crystal	space group	theory	result
SrCa2WO6	Pc	PBE0	formation energy -2.86 eV/atom
P	Pm-3m	PBE	magnetic moment 0.00 μB/atom
KAuI3	P21/c	HSE06	calculated least direct gap 0.89 eV
orthorhombic TiCuAl	Cmcm	r2SCAN	largest atomic moment 0.97 μB; magnetisation 0.35 T; size of the spin polarisation at Fermi level 14 %; lead of parallel spins over the best other order 35 meV per magnetic atom